{"formula": "rhombohedral ordered Ga0.5Al0.5BO3", "sg": "R-3, rhombohedral", "case": "at 600 kelvin", "xc": "r2SCAN", "grain-interior phonon thermal conductivity parallel to a at 100 nm grain size [W/(m·K)]": 8.3, "b-axis κ_ph within one 100 nm crystallite [W/(m·K)]": 8.3, "phonon thermal conductivity in the c direction inside one 100 nm grain [W/(m·K)]": 6.3}
{"formula": "hexagonal Ba5 Br2 O9 Ru2", "sg": "P6_3/mmc, hexagonal", "case": "at 300 kelvin", "xc": "r2SCAN", "grain-interior phonon thermal conductivity parallel to a at 100 nm grain size [W/(m·K)]": 1.3, "b-axis κ_ph within one 100 nm crystallite [W/(m·K)]": 1.3, "phonon thermal conductivity in the c direction inside one 100 nm grain [W/(m·K)]": 0.58}
{"formula": "monoclinic La1 Ni1 O6 Ru1 Sr1", "sg": "Pc, monoclinic", "case": "at 300 kelvin", "xc": "r2SCAN+U", "grain-interior phonon thermal conductivity parallel to a at 100 nm grain size [W/(m·K)]": 2.7, "b-axis κ_ph within one 100 nm crystallite [W/(m·K)]": 2.4, "phonon thermal conductivity in the c direction inside one 100 nm grain [W/(m·K)]": 2.6}
{"formula": "tetragonal As1 Cr1 O6 V1", "sg": "P4_2nm, tetragonal", "case": "at 600 kelvin", "xc": "r2SCAN+U", "grain-interior phonon thermal conductivity parallel to a at 100 nm grain size [W/(m·K)]": 7.5, "b-axis κ_ph within one 100 nm crystallite [W/(m·K)]": 7.5, "phonon thermal conductivity in the c direction inside one 100 nm grain [W/(m·K)]": 8.4}